First-principles data

According to PBEsol+D3(BJ), the (1 0 0) BaHgAsF surface in No. 129 (8.9 Å thick film) has a surface energy of 1.09 J m⁻².
At the HSE06 level, the (1 1 0) Y₂AuZn surface in No. 225 (10.0 Å thick film) (remark: doubtful: it includes the strain energy of another functional's geometry) shows a surface energy of 1.06 J m⁻².
According to PBEsol, the (1 1 0) CrMn₂C surface in No. 63 (12.6 Å thick film) (remark: doubtful) has a surface energy of 3.96 J m⁻².
According to PET-OMat-S (machine-learned potential), the (0001) Pt₇Pd₂ surface in No. 162 (13.5 Å thick film) has a surface energy of 1.38 J m⁻².
At the BLYP level, the (101̄0) Sc₄RhCu₂Ga surface in No. 166 (5.3 Å thick film) (remark: doubtful: it includes the strain energy of another functional's geometry) shows a surface energy of 1.24 J m⁻².
At the EAM (force field) level, the (001) surface of TiAl2 in I41/amd (12.1 Å film) shows a surface energy of 1.09 J m⁻².
According to r2SCAN, the (0 0 1) YNiGa₂ surface in No. 63 (6.6 Å thick film) has a surface energy of 1.57 J m⁻².
According to PBEsol, the (110) surface of NbNi in P4/mmm (5.7 Å film) has a surface energy of 2.47 J m⁻².
According to r2SCAN, the (1 0 0) TaMo surface in No. 12 (11.9 Å thick film) has a surface energy of 3.12 J m⁻².
According to BLYP, the (1 1 0) Sc₃TiIr₄ surface in No. 123 (4.4 Å thick film) (remark: doubtful: it includes the strain energy of another functional's geometry) has a surface energy of 1.38 J m⁻².
At the WC level, the (1 1 0) Mg₈Pt₂Ni surface in No. 12 (8.5 Å thick film) (remark: doubtful: it includes the strain energy of another functional's geometry) shows a surface energy of 1.18 J m⁻².
According to optB88-vdW, the (101̄0) MnIr₃Al₂ surface in No. 164 (11.0 Å thick film) (remark: doubtful: it includes the strain energy of another functional's geometry) has a surface energy of 2.60 J m⁻².